Simulation summary

| Formula | Space group | System | Theory | Remark | Result | experiment |
|---|---|---|---|---|---|---|
| Mg4GeSiO8 | P3m1, No. 156 | biaxially strained by +3% in the (0001) plane | rigid-ion Morse (force field) | - | atomic volume 11.6 Å³/atom | - |
| SnNiPdCu | F-43m, No. 216 | using the CuPdNiGa cell parameters | DFT-PBEsol | - | average DOS within approximately ±0.2 eV of the Fermi level 0.433 states/eV per atom; mean Fermi velocity ⟨v_F⟩ 7.796 10⁵ m/s; maximum local spin moment 0.000 Bohr magnetons | - |
| CdGeO2 | P4/nmm, No. 129 | - | rev-vdW-DF2 | - | atomic volume 14.8 Å³/atom | - |
| TaTiCN | R3m, No. 160 | using the TiWCN cell parameters | DFT-PBE | - | average DOS within approximately ±0.2 eV of the Fermi level 0.324 states/eV per atom; mean Fermi velocity ⟨v_F⟩ 6.852 10⁵ m/s | - |
| NbTaLuLaO8 | P2, No. 3 | - | DFT-r2SCAN | - | minimum first-shell distance around Nb 1.862 angstrom; longest Nb bond length in the first coordination shell 1.964 angstrom | - |
| rock-salt titanium nitride | - | - | DFT-PBE | - | average DOS within approximately ±0.2 eV of the Fermi level 0.426 states/eV per atom; mean Fermi velocity ⟨v_F⟩ 7.017 10⁵ m/s | - |
| Cs2AgYCl6 | Fm-3m | -1% biaxial strain in the (001) plane | HSE06@PBE | - | calculated electronic band gap 5.41 eV | - |
| ZnGeO2 | Cmc21, No. 36 | under an applied pressure of 3 GPa | rev-vdW-DF2 | - | atomic volume 11.5 Å³/atom | - |
| In6TeSSe4 | Cm | - | optB88-vdW | - | calculated minimum direct energy gap 0.738 eV | - |
| SnPbSSe | Amm2, No. 38 | under an applied pressure of 6 GPa | DFT-r2SCAN | - | atomic volume 23.9 Å³/atom | - |
| actinium nitride | P63mc, No. 186 | - | DFT-PBEsol | - | average DOS within approximately ±0.2 eV of the Fermi level 0.075 states/eV per atom | - |
| Nb3Hf3C4 | P3m1, No. 156 | under an applied pressure of 2.5 GPa | DFT-r2SCAN | - | average DOS within approximately ±0.2 eV of the Fermi level 0.427 states/eV per atom | - |
| HgMgSe2 | R3m, No. 160 | - | SevenNet-l3i5 (machine-learned potential) | - | atomic volume 29.0 Å³/atom | - |
| V4CaO9 | P4/n, No. 85 | - | DFT-r2SCAN | - | maximum local spin moment 1.050 Bohr magnetons | - |
| CoFe7 | P2/m, No. 10 | ε_[010] = -3%, uniaxial | DFT-PBEsol | - | atomic volume 10.8 Å³/atom | - |
| hcp magnesium | - | biaxially strained by -2.4% in the (11-20) plane | DFT-PBEsol | - | average DOS within approximately ±0.2 eV of the Fermi level 0.382 states/eV per atom; direction-averaged in-plane stress σ_ip (positive for tension) -1.933 GPa | - |
| platinum diselenide | - | sheet, in-plane strain: +0.75%, biaxial | DFT-PBEsol | - | lowest optical phonon frequency at Γ (imaginary shown as negative) 177.9 1/cm | - |
| GaBC | P-6m2 | - | PET-OMat-S (machine-learned potential) | - | atomic volume 10.8 Å³/atom | - |
| cubic BaTiO3 | Pm-3m | -1.5% biaxial strain in the (110) plane | DFT-PBEsol | - | volumetric mass density 6.314 g/cc; ⟨d_NN⟩ 2.128 angstrom; minimum first-shell distance around Ti 1.956 angstrom; longest Ti bond length in the first coordination shell 1.980 angstrom; strain perpendicular to the (110) plane 0.897 % | unstrained BaTiO3 (cubic, Pm-3m): density 6.02 g/cm³ |
| Co2ZrSi2 | I4/mmm | +2% biaxial strain in the (001) plane | DFT-r2SCAN | - | average DOS within approximately ±0.2 eV of the Fermi level 0.527 states/eV per atom | - |
| HgNaP | P63mc, No. 186 | using the NaSnP cell parameters | DFT-PBE | - | average DOS within approximately ±0.2 eV of the Fermi level 0.592 states/eV per atom; second-order elastic constant C11 -1.70 GPa; second-order elastic constant C12 -15.31 GPa; second-order elastic constant C13 24.20 GPa; second-order elastic constant C33 16.95 GPa; second-order elastic constant C44 1.02 GPa | - |
| calcium magnesium silicide | Pnma, No. 62 | biaxially strained by -1.5% in the (001) plane | DFT-PBEsol | - | energy relative to the unstrained structure 3.822 meV/atom; direction-averaged in-plane stress σ_ip (positive for tension) -1.832 GPa | - |
| Zn4CdYSm2 | R-3m, No. 166 | ε_[0001] = -2%, uniaxial | DFT (LDA) | - | average DOS within approximately ±0.2 eV of the Fermi level 2.403 states/eV per atom; spin polarisation near the Fermi level 76.70 %; maximum local spin moment 5.446 Bohr magnetons; energy relative to the unstrained structure 2.877 meV/atom; uniaxial stress (tension positive) -2.349 GPa | - |
| ZrCoP | Pnma | - | DFT-PBE | - | maximum local spin moment 0.000 Bohr magnetons | - |
| CuAgIr | Imm2, No. 44 | under an applied pressure of 3 GPa | DFT (LDA) | - | average DOS within approximately ±0.2 eV of the Fermi level 0.726 states/eV per atom; mean Fermi velocity ⟨v_F⟩ 4.573 10⁵ m/s | - |
| MoNb2TiN4 | P-3m1, No. 164 | biaxially strained by -1% in the (0001) plane | rev-vdW-DF2 | - | average DOS within approximately ±0.2 eV of the Fermi level 0.377 states/eV per atom | - |
| WC-type hafnium monosulfide | - | - | DFT-PBE | doubtful | average DOS within approximately ±0.2 eV of the Fermi level 0.071 states/eV per atom | - |
| TaHf3Si3Ge | Pm | - | PET-MAD-S 1.6 (machine-learned potential) | doubtful: the cells may differ in a second way, such as a distortion that only some of them made, so their differences needn't come from the stated change | E_f -0.71 eV atom⁻¹ | - |
| Sn2LaNaO6 | P4/mmm, No. 123 | - | DFT-PBEsol | doubtful | hole effective mass (harmonic mean over directions) 2.041 m0 | - |
| 4H-copper | P63/mmc, No. 194 | - | PET-OMat-S (machine-learned potential) | without LO-TO splitting | highest optical phonon frequency at Γ 246 1/cm | - |
| In3GaTe2Se2 | P3m1 | -3% uniaxial strain along [1-100] | r2SCAN+rVV10 | without LO-TO splitting | highest optical phonon frequency at Γ 255 1/cm | - |
| Na2H2NI | Pm, No. 6 | - | DFT-PBEsol | - | atomic volume 16.7 Å³/atom | - |